r2SCAN+rVV10 gives a shorted capacitor of wurtzite Al0.67Sc0.33N (0001) between Ti-ended TiN(111) electrodes (8 cation planes thick, ordered alloy with zigzag chains of the rarer cation, rock-salt TiN strained to fit the film, abrupt single-domain model, polarized from bottom to top, with one added N atom in the bottom electrode, one per 55 Å², neutral cell, planes counted from the interface that the polarization points away from) (remark: not checked against measurements; the electrode is strained by up to 5.6%; an electrode reconstructed; the added atom left the layer that it was put in) a layer-resolved density of states at E_F for cation layer 7 of 0.0070 per eV per cation and a layer-resolved density of states at E_F for cation layer 8 of 0.027 per eV per cation.